Task: estimate the HSE06 result for a dangling orbital on nitrogen bridging two Si atoms close to where nitrided SiO2 meets the (110) face of silicon (0.2 Å from interface 2 on the Si side) (remark: one site in one model; the defect moves or rebonds away from this site; this method failed its lab check).
Answer: thermodynamic transition level ε(+1/0) relative to the Si valence band maximum 0.59 eV, (+1/0) charge transition level below the CBM of Si 0.54 eV, (+1/0) charge transition level above the VBM of amorphous SiO2 4.23 eV and trap level (+1/0) below E_C of a-SiO2 3.24 eV